DFT results

Q: What does rev-vdW-DF2 give for an ordered monolayer of the sulfonic acid C18H38O3S (R-SO3H → RSO3* + ½ H2, R = octadecyl) on bare Ru(0001) (3.17 molecules per nm², 1 per cell) (remark: this kind of calculation missed its lab check; such changes were mostly too negative)?
A: The work-function modification Δϕ due to the coating is -2.47 eV.